First-principles data

Within SG4, Ti5NbC3 (space group P31m) is found to have a density of states within about 0.2 eV of the Fermi level of 0.870 states/eV per atom.
Within SCAN, MgGaAl (space group I4mm) is found to have a density of states within about 0.2 eV of the Fermi level of 0.362 states/eV per atom and a mean Fermi velocity of 12.39 10⁵ m/s.
Sr2Rh2GeSi (space group P4mm) was studied in OFR2, where its density of states within about 0.2 eV of the Fermi level equals 0.525 states/eV per atom.
Within r2SCAN+rVV10, PdCo8 (space group I4/mmm) (+3% biaxial strain in (001), no Poisson relaxation) is found to have a density of states within about 0.2 eV of the Fermi level of 0.723 states/eV per atom, a spin polarisation near the Fermi level of -61.61 %, a largest spin moment on one atom of 2.022 μB, an energy relative to the unstrained cell of 24.80 meV/atom and a mean in-plane stress, positive in tension of 11.03 GPa.
Ti3NbZn2 (space group P4/mmm) was studied in WC, where its density of states within about 0.2 eV of the Fermi level equals 1.040 states/eV per atom.
Within AM05, Hf2Nb2CN3 (space group Pmmm) is found to have a density of states within about 0.2 eV of the Fermi level of 0.363 states/eV per atom.
MnFe2Si (space group Fm-3m) (-0.8% (110) biaxial strain) was studied in PBEsol+SOC, where its density of states within about 0.2 eV of the Fermi level equals 0.993 states/eV per atom, its largest spin moment on one atom equals 2.403 μB and its largest orbital moment on one atom, in size equals 0.014 μB.
VFeSb (space group P63/mmc) (-1.5% uniaxial strain along [1-100]) was studied in optB86b-vdW, where its density of states within about 0.2 eV of the Fermi level equals 1.418 states/eV per atom.
ReRh2 (space group Immm) was studied in DFT (PBEsol), where its density of states within about 0.2 eV of the Fermi level equals 0.895 states/eV per atom, its mean Fermi velocity equals 4.512 10⁵ m/s, its shear modulus (Hill average) equals 193.1 GPa, its Young's modulus (Hill average) equals 486.8 GPa, its Poisson's ratio (Hill average) equals 0.261 and its longitudinal speed of sound in a polycrystal equals 6.149 km/s.
Within WC, AgZnGa6 (space group P4/mmm) is found to have a density of states within about 0.2 eV of the Fermi level of 0.334 states/eV per atom.
Within DFT (PBEsol), AgLaZnIn2 (space group I4mm) is found to have a density of states within about 0.2 eV of the Fermi level of 0.517 states/eV per atom, a shear modulus (Hill average) of 32.19 GPa, a Young's modulus (Hill average) of 84.25 GPa, an elastic constant C11 of 109.0 GPa, an elastic constant C12 of 42.06 GPa and an elastic constant C13 of 63.97 GPa.
Within DFT-LDA, B19 WIr is found to have a density of states within about 0.2 eV of the Fermi level of 0.604 states/eV per atom and a mean Fermi velocity of 5.997 10⁵ m/s.
Cu2In (space group Cmcm) (at 4 GPa) was studied in HSE06 hybrid DFT, where its density of states within about 0.2 eV of the Fermi level equals 0.232 states/eV per atom.
Within r2SCAN-L, SrLiO2 (space group P4/mmm) is found to have a density of states within about 0.2 eV of the Fermi level of 0.881 states/eV per atom and a mean Fermi velocity of 2.279 10⁵ m/s.
Within r2SCAN meta-GGA, NbW2AlN4 (space group P3m1) is found to have a density of states within about 0.2 eV of the Fermi level of 0.381 states/eV per atom.
W4Rh (space group R-3m) was studied in optB86b-vdW, where its density of states within about 0.2 eV of the Fermi level equals 1.139 states/eV per atom.